Simulation summary

At the DFT (r2SCAN) level, orthorhombic Cr<sub>3</sub>B<sub>4</sub> (Immm) (at 4 GPa) shows a maximum distance from B to its first-shell neighbors of 1.743 Å and a ΔV/V<sub>0</sub> of -1.206 %.
According to DFT (r2SCAN), Pd2B (Pnnm) has a maximum distance from B to its first-shell neighbors of 2.137 Å.
According to DFT (r2SCAN), FeB-type TiB (+3% uniaxial strain along [100]) has a maximum distance from B to its first-shell neighbors of 1.809 Å and an average lateral strain of -0.515 %.
According to DFT-PBEsol, monoclinic CoSr<sub>2</sub>B<sub>2</sub>O<sub>6</sub> (C2/m) (-1.5% biaxial strain in the (001) plane) has a maximum distance from B to its first-shell neighbors of 1.388 Å and a relative change in the (001) interplanar spacing of 1.475 %.
According to DFT (r2SCAN), CrB-type VB (-1.5% uniaxial strain along [100]) has a maximum distance from B to its first-shell neighbors of 1.792 Å and an average lateral strain of 0.294 %.
At the DFT (r2SCAN) level, orthorhombic Nb<sub>3</sub>B<sub>4</sub> (Immm) (+1.2% uniaxial strain along [100]) shows a maximum distance from B to its first-shell neighbors of 1.859 Å and an average lateral strain of -0.250 %.
At the hybrid DFT (HSE06) level, triclinic GaB<sub>4</sub>As<sub>3</sub>PSb (P1) (at 3 GPa) shows a maximum distance from B to its first-shell neighbors of 2.263 Å and a ΔV/V<sub>0</sub> of -2.282 %.
At the HSE06+D3 level, triclinic C<sub>6</sub>H<sub>6</sub>BIO<sub>2</sub> (P-1) shows a maximum distance from B to its first-shell neighbors of 1.364 Å.
At the HSE06+D3 level, monoclinic B<sub>2</sub>ClBr<sub>5</sub> (Pm) shows a maximum distance from B to its first-shell neighbors of 1.897 Å.
At the DFT (r2SCAN) level, BAlN2 (Pca21) (+1.5% biaxial strain in the (001) plane) shows a maximum distance from B to its first-shell neighbors of 1.622 Å and a relative change in the (001) interplanar spacing of -1.255 %.
According to DFT-PBEsol, orthorhombic RuPuB<sub>4</sub> (Cmmm) (+3% uniaxial strain along [010]) (remark: not the ground state) has a maximum distance from B to its first-shell neighbors of 1.895 Å and an average lateral strain of -0.562 %.
At the DFT-PBEsol level, monoclinic V<sub>5</sub>MnB<sub>8</sub> (C2) (-1.5% biaxial strain in the (100) plane) shows a maximum distance from B to its first-shell neighbors of 1.745 Å and a relative change in the (100) interplanar spacing of 0.450 %.